bare monoclinic-phase HfO2 (001) substrate, Cl atom (bonded to 2 Hf of the surface) of reacted AlCl3 (split into AlCl2 (on Hf and O) and Cl (on Hf)), coverage 0.95 per nm² by HSE06 ΔSCF on r2SCAN+rVV10 geometries (remark: its lab check passed, but had no case like this; the surface is metastable, as it has a lower form; other products may be lower) -> BE(Cl 2p3/2) relative to E_vac of the surface prior to adsorption (single-line experimental calibration) 204.86 eV